Computed values

formula & space group & case & theory & remark & result \\
\hline
ordered Sn$_{0.2}$Ge$_{0.8}$ & C2/m & - & PBE & - & formation enthalpy 0.0 eV atom⁻¹ \\
ordered Hf$_{0.75}$Zr$_{0.25}$O$_{2}$ & I$\bar{4}$2m & $\mathrm{Zr_{Hf}}^{0}$ defect (site 2 of 2), 24-atom supercell, referenced to the pure elements & MACE-MPA-0+D3(BJ) (machine-learned potential) & - & formation enthalpy 0.6 eV \\
Ga$_{2}$Se$_{3}$ & - & (010) thin film, roughly 12 Å in thickness, outermost Se sites occupied by Te & PBEsol & - & electron affinity (EA) 4.1 eV \\
ordered GaSe$_{0.5}$S$_{0.5}$ & P$\bar{3}$m1 & - & vdW-DF-C09 & doubtful: it includes the strain energy of another functional's geometry & formation enthalpy -0.7 eV atom⁻¹ \\
B2 RuAl & Pm-3m & (110) surface, 10.5 Å film & PBE & - & average DOS within approximately ±0.2 eV of the Fermi level 0.908 states/eV per atom \\
NiLa$_{2}$S$_{4}$(100) slab & I4/mmm & 4.7 Å thick film & PBE & - & γ$_{surf}$ 0.4 J/m2 \\
ordered Ta$_{0.25}$Nb$_{0.75}$N & C2 & - & PBEsol & doubtful & effective mass of electrons 0.50 m₀ \\
In2Ga2Se3Te & P3m1 & Sb substituting for Se (site 1 of 3), 1 in 12 & MACE-MPA-0+D3(BJ) (machine-learned potential) & - & substitutional energy 1.5 eV \\